According to PBEsol+SOC, As₂CoO₆ in No. 162 (remark: not the ground state) has a net magnetic moment μ of 0.3 μ_B/atom.